Computed values

Task: estimate the r2SCAN result for KAgBr2 (R-3m).
Answer: electronic permittivity 3.39, lowest optical vibration 62 cm⁻¹, highest vibration at Γ, with the longitudinal shift 172 cm⁻¹ and frequency of Ag in step with its own copies 60 cm⁻¹

Task: estimate the r2SCAN result for Y2RuGe2 (C2/m).
Answer: formation energy -0.9 eV per atom